DFT results

Task: estimate the r²SCAN result for the (10-10) face of AlTiSiN [P6_3mc, #186] (slab thickness = 7.4 Å) (remark: doubtful: the cells may differ in a second way, such as a distortion that only some of them made, so their differences needn't come from the stated change).
Answer: surface energy σ 1.26 J m⁻²

Task: estimate the r²SCAN result for an antimony substitutional on silicon (Sb(Si)) in Sc3MnAl3Si2 [P31m, #157] (1/6 substitution) (remark: not the ground state).
Answer: lattice parameter a 6.670 Å, unit cell dimension c 4.048 Å, ⟨d⟩ from the doped site to its 9 NNs 2.863 Å and volumetric strain based on volume per atom 2.241 %

Q: What does SCAN+rVV10 give for the (100) surface of arsenopyrite-type RhP2 [P21/c] (15.8 Å film)?
A: The valence band maximum below the vacuum level is 5.43 eV.

Q: What does SevenNet-l3i5 (machine-learned potential) give for the (10-10) face of Ti3Mo3Ge2Si [P-62m, #189] (slab thickness = 12.0 Å)?
A: The surface energy σ is 1.86 J m⁻².

Q: What does vdW-DF3-opt1 give for a tungsten substitutional on hafnium (W(Hf)) in CaHfCu4Al2 [P-6m2, #187] (1/4 substitution) (remark: doubtful: it includes the strain energy of another functional's geometry)?
A: The substitutional energy is 2.12 eV.

Task: estimate the MACE-MPA-0 (machine-learned potential) result for a gallium substitutional on indium (Ga(In)) (site 1 of 2) in ordered In0.75Al0.25P [I-42m, #121] (1/12 substitution).
Answer: substitutional energy -0.27 eV

Q: What does HISS give for Rb2VCl3F [Immm, #71] (remark: not the ground state)?
A: The computed bandgap is 4.66 eV.

Task: estimate the HSE06 result for a carbon substitutional on zinc (C(Zn)) (site 2 of 2) in 4H-zinc sulphide (1/16 substitution).
Answer: computed widest DOS gap near the Fermi level EF 1.688 eV and computed HOMO-LUMO gap 1.688 eV
As measured, undoped ZnS (4H, P63mc) has a band gap of 3.85 eV.

Q: What does PBEsol give for Zr3TiV6Ir2 [R3m, #160]?
A: The average DOS within approximately ±0.4 eV of the Fermi level is 0.866 states/eV per atom, the GH is 72.19 GPa, the isotropic Young's modulus in the Voigt–Reuss–Hill (VRH) scheme is 192.6 GPa, the highest Γ-point phonon frequency of the simulation cell is 362.9 cm-1, the mixing energy relative to Zr2V3Ir and Ti2V3Ir in the R-3m structure is 5.926 meV atom⁻¹ and the polycrystalline Poisson's ratio ν (Hill average) is 0.334.

Q: What does r²SCAN+rVV10 give for a neutral Pd-on-Hf antisite (site 1 of 3) in Hf5Co4Pd [P4/mmm] (40-atom cell)?
A: The average DOS within approximately ±0.4 eV of the Fermi level is 0.606 states/eV per atom, the spin polarization around the Fermi energy is 19.47 % and the maximum site-projected spin moment is 1.456 μ_B.

Task: estimate the PBEsol result for the (10-11) face of Ta5Ni8 [R-3m, #166] (slab thickness = 4.1 Å).
Answer: work function 4.71 eV

Q: What does r²SCAN+D3(BJ)-ATM give for a neutral In vacancy (next to 1 In and 3 Se) in In2GaSe3 [C2/m] (36-atom cell)?
A: The total magnetic moment per cell is 1 μ_B and the maximum site-projected spin moment is 0.421 μ_B.

Q: What does HSE06 give for a scandium substitutional on yttrium (Sc(Y)) in YPtCuGa2 [P4/nmm, #129] (1/6 substitution)?
A: The average DOS within approximately ±0.4 eV of the Fermi level is 0.429 states/eV per atom.

Task: estimate the PBEsol result for a niobium substitutional on vanadium (Nb(V)) (site 2 of 2) in V4MoRh5 [P4/mmm, #123] (Nb doping level: 25%).
Answer: average DOS within approximately ±0.4 eV of the Fermi level 0.958 states/eV per atom

Q: What does r²SCAN+SOC give for a neutral missing magnesium atom (v(Mg)) (site 2 of 2) in Mg4Ta3TiN8 [R-3m, #166] (32-atom simulation cell, with respect to the elemental phases) (remark: doubtful: it includes the strain energy of another functional's geometry)?
A: The formation energy is 2.07 eV.

Q: What does HSE06 give for an iridium substitutional on beryllium (Ir(Be)) in wurtzite-derived beryllium silicon nitride (1/8 substitution) (remark: doubtful)?
A: The maximum site-projected spin moment is 1.433 μ_B.

Q: What does AM05 give for HfCuSiAs [P4/nmm, #129] (remark: doubtful: it includes the strain energy of another functional's geometry)?
A: The E_form is -0.60 eV per atom.

Q: What does TM give for the (001) face of thallium(I) carbonate [C2/m, #12] (slab thickness = 19.2 Å)?
A: The conduction band minimum below the vacuum level is 2.78 eV.

Task: estimate the HSE06 result for the (11-20) face of AuInBi [P3m1, #156] (slab thickness = 9.4 Å) (remark: doubtful: it includes the strain energy of another functional's geometry).
Answer: surface energy σ 0.51 J m⁻²

Q: What does HSE06 give for a neutral Br vacancy in KNaTeBr6 [P312] (27-atom cell, from the pure elements) (remark: doubtful: it includes the strain energy of another functional's geometry)?
A: The formation energy is 1.39 eV.

Q: What does r²SCAN+D3(BJ)-ATM give for a tungsten substitutional on niobium (W(Nb)) (site 3 of 5) in ordered NbAs0.5P0.5 [C2, #5] (1/16 substitution)?
A: The substitutional energy is 1.52 eV.

Task: estimate the HSEsol result for the (010) face of ordered Ge0.5Si0.5O2 [Cmmm, #65] (slab thickness = 12.3 Å).
Answer: computed minimum vertical band gap 4.436 eV

Task: estimate the r²SCAN result for a neutral zirconium-on-palladium antisite (Zr(Pd)) (site 2 of 5) in ZrPd14In [P4/mmm, #123] (32 atoms/cell).
Answer: average DOS within approximately ±0.4 eV of the Fermi level 0.801 states/eV per atom

Task: estimate the PBEsol result for HfNiCuIn [P-3m1, #164].
Answer: average DOS within approximately ±0.4 eV of the Fermi level 0.525 states/eV per atom

Q: What does HSE06 give for an indium substitutional on tin (In(Sn)) in PtPd9Sn2 [P4/mmm, #123] (1/4 substitution) (remark: doubtful: it includes the strain energy of another functional's geometry)?
A: The substitutional energy is 0.08 eV.

Q: What does r²SCAN give for K2NH5 [Cm, #8]?
A: The volume per atom is 15.6 Å³ per atom.

Task: estimate the PBEsol result for a zinc substitutional on silicon (Zn(Si)) in thortveitite (scandium disilicate) [C2/m, #12] (1/8 substitution).
Answer: total magnetic moment per cell 2 μ_B and maximum site-projected spin moment 0.358 μ_B

Task: estimate the PBEsol result for the (101) face of BaSc4Al5 [P4/mmm, #123] (slab thickness = 13.6 Å).
Answer: average DOS within approximately ±0.2 eV of the Fermi level 0.702 states/eV per atom

Task: estimate the HSE06 result for a vanadium substitutional on molybdenum (site 1 of 4) in TaMo3 [P4/mmm, #123] (1/24 substitution).
Answer: substitutional energy 0.37 eV

Task: estimate the r²SCAN+D3(BJ) result for a neutral fluorine interstitial defect (F(i)) in Ta2WVS8 [Pmm2, #25] (24 atoms/cell).
Answer: average DOS within approximately ±0.4 eV of the Fermi level 0.422 states/eV per atom, spin polarization around the Fermi energy 5.61 %, total magnetic moment per cell 0.949 μ_B and maximum site-projected spin moment 0.632 μ_B

Task: estimate the PET-MAD-S 1.6 (machine-learned potential) result for a tellurium substitutional on phosphorus (Te(P)) in B2NP [Pmc2_1, #26] (1/16 substitution).
Answer: substitutional energy 4.16 eV

Q: What does HSE06 give for SrAgSbSe3 [P2_1/m, #11]?
A: The harmonic average of the effective mass of holes over crystal directions is 1.300 m0 and the highest Γ-point phonon frequency of the simulation cell is 186.4 cm-1.